DFT results

compound	case	method	remark	C_Q(⁵⁵Mn) [MHz]
GaN	Mn_Ga-H_i complex, charge +1, spin 2, about Cs symmetry, nucleus: Mn with 4 N at 1.89 to 2.43 Å, 1 H at 1.94 Å and 2 Ga at 2.72 Å, part of the defect and with the most spin	PBEsol on HSE06 geometries	not checked against measurements	-77.6